Q: What does r2SCAN+rVV10 give for triclinic C2H7GdO8S in P-1?
A: The Gd magnetic moment is 6.89 μ_B.

Task: estimate the DFT (r2SCAN) result for cubic Co7Pd in Fm-3m.
Answer: Pd magnetic moment 0.31 μ_B